| Crystal | Space group | Case | Functional | Result |
|---|---|---|---|---|
| Al4HgCu | No. 123 | - | PET-OMat-S (machine-learned potential) | volume per atom 18.3 Å³/atom |
| KNaAu2S2 | Amm2 | - | HSE06 | theoretical bandgap 2.84 eV |
| Ga2S2Te | No. 109 | - | r2SCAN | formation energy -0.70 eV per atom |
| ordered Sn0.4Ge0.6 | No. 44 | - | GFN1-xTB (tight binding) | volume per atom 27.4 Å³/atom |
| GeSi2 | Imma | at 6 GPa | PET-OMat-S (machine-learned potential) | average lattice thermal conductivity at 300 K 48.10 W/m-K; mean κ_lat of the monoisotopic crystal at T = 300 K 53.49 W/m-K |
| ordered BeZn2STe0.5Se1.5 | No. 5 | - | PBEsol | lowest Γ-point phonon frequency excluding acoustic modes (imaginary reported as negative) 61.39 cm⁻¹; average high-frequency dielectric constant 6.962; long-wavelength index of refraction (isotropic average) 2.639 |
| In2AlMgSr2 | No. 8 | under uniaxial strain of +0.75% in the [010] direction | r2SCAN+D3(BJ) | volume per atom 28.4 Å³/atom |
| CdPbSe2 | No. 160 | - | rev-vdW-DF2 | formation energy -0.44 eV per atom |